Calculated properties

the reactant complex of the gas-phase protolysis MoO2F2 + (CH3)3CNH2 → MoO2((CH3)3CNH)F + HF, singlet; r2SCAN-D4//ωB97X-D3(BJ) (remark: not checked against measurements); relative enthalpy ΔH at 298 K (isolated reactants taken as zero): -100.7 kJ mol⁻¹
the product complex of the gas-phase abstraction MoH2Cp2 + F → MoHCp2 + HF, doublet; PBE0-D3(BJ)//ωB97X-D3(BJ) (remark: not checked against measurements); relative enthalpy ΔH at 298 K (isolated reactants taken as zero): -318.5 kJ mol⁻¹
the product complex of the gas-phase protolysis NiCp(NO) + HCOOH → Ni(HCOO)(NO) + CpH, singlet; PW6B95-D3(BJ)//ωB97X-D3(BJ) (remark: not checked against measurements; spin-contaminated); relative enthalpy ΔH at 298 K (isolated reactants taken as zero): 16.1 kJ mol⁻¹
product complex of the gas-phase reaction Hf(CH3O)(MeCp)2(CH3) + Si(NH2)4 → Hf(CH3O)(MeCp)(CH3)(NH2) + Si(NH2)3(cyclo[C(CH3)CHCHCHCH]), singlet; second reactant: a molecular model of an amino group; surface modeled: silicon nitride; PW6B95-D3(BJ)//ωB97X-D3(BJ) (remark: not checked against measurements); relative enthalpy ΔH at 298 K (isolated reactants taken as zero): 55.5 kJ mol⁻¹
the reactant complex of the gas-phase abstraction Co(Me-amd)2 + OH → Co(CH3NC(CH3)NCH2)(Me-amd) + H2O, triplet; Me-amd: N,N'-dimethylacetamidinate; PBE0-D3(BJ)//ωB97X-D3(BJ) (ωB97X-V for some structures) (remark: not checked against measurements); relative enthalpy ΔH at 298 K (isolated reactants taken as zero): -180.5 kJ mol⁻¹
the product complex of the gas-phase abstraction Ta(CH3O)5 + O → Ta(CH3O)4(HCHO) + OH, triplet; r2SCAN-D4//ωB97X-D3(BJ) (remark: not checked against measurements); relative enthalpy ΔH at 298 K (isolated reactants taken as zero): -199.5 kJ mol⁻¹
product complex of the gas-phase abstraction Rh(MeCp)(chd) + O → Rh(cyclo[CH2CHCHCHCHCH])(MeCp) + OH, triplet; chd: 1,3-cyclohexadiene; PW6B95-D3(BJ)//ωB97X-D3(BJ) (remark: not checked against measurements); relative enthalpy ΔH at 298 K (isolated reactants taken as zero): -255.6 kJ mol⁻¹
reactant complex for gas-phase oxidative addition of SiHCl3 to NiCl2 to give NiH(SiCl3)Cl2, S = 1; PW6B95-D3(BJ)//ωB97X-D3(BJ) (remark: not checked against measurements); relative enthalpy ΔH at 298 K (isolated reactants taken as zero): -31.7 kJ mol⁻¹
the reactant complex of the gas-phase abstraction RuH2(PF3)4 + NH2 → RuH(PF3)4 + NH3, doublet; r2SCAN-D4//ωB97X-D3(BJ) (remark: not checked against measurements); relative enthalpy ΔH at 298 K (isolated reactants taken as zero): -12.7 kJ mol⁻¹
prereaction complex for gas-phase formation of In(NH2)3 and HCl from In(NH2)2Cl and NH3 by protonolysis, 2S+1 = 1; r2SCAN-D4//ωB97X-D3(BJ) (remark: not checked against measurements); relative enthalpy ΔH at 298 K (isolated reactants taken as zero): -88.7 kJ mol⁻¹
product complex formed when Nb(N(CH3)2)5 is protonolyzed by H2O2 in the gas phase to Nb(N(CH3)2)4(OOH) and HN(CH3)2, 2S+1 = 1; r2SCAN-D4//ωB97X-D3(BJ) (remark: not checked against measurements); relative enthalpy ΔH at 298 K (isolated reactants taken as zero): -141.4 kJ mol⁻¹
the reactant complex of the gas-phase protolysis ScBrF2 + HF → ScF3 + HBr, singlet; r2SCAN-D4//ωB97X-D3(BJ) (remark: not checked against measurements); relative enthalpy ΔH at 298 K (isolated reactants taken as zero): -84.4 kJ mol⁻¹
product complex for the gas-phase ligand-exchange reaction SiBr2(CH3)2 + Al(CH3)3 → SiBr(CH3)3 + Al(CH3)2Br, 2S+1 = 1; PBE0-D3(BJ)//ωB97X-D3(BJ) (remark: not checked against measurements); relative enthalpy ΔH at 298 K (isolated reactants taken as zero): -130.5 kJ mol⁻¹
reactant complex (RC) for the ligand-exchange reaction PtHCl(CO)2 + BH3 → PtH2(CO)2 + BH2Cl in the gas phase, 2S+1 = 1; r2SCAN-D4//ωB97X-D3(BJ) (remark: not checked against measurements); relative enthalpy ΔH at 298 K (isolated reactants taken as zero): -46.7 kJ mol⁻¹
product complex (PC) for the abstraction Nb(CH3)3Cl2(g) + NH2(g) → Nb(CH2)(CH3)2Cl2(g) + NH3(g), spin multiplicity 2; r2SCAN-D4//ωB97X-D3(BJ) (remark: not checked against measurements); relative enthalpy ΔH at 298 K (isolated reactants taken as zero): -79.2 kJ mol⁻¹
the reactant complex of the gas-phase abstraction MoBr4 + SiCl3 → MoBr3 + SiBrCl3, quartet; PBE0-D3(BJ)//ωB97X-D3(BJ) (remark: not checked against measurements); relative enthalpy ΔH at 298 K (isolated reactants taken as zero): -58.0 kJ mol⁻¹